DFT (r2SCAN) predicts that a sheet of ZrSnSe2Te2 (uniaxial strain of +4.8% parallel to the shortest primitive vector) has a density of states within about 0.2 eV of the Fermi level of 0.280 states/eV per atom.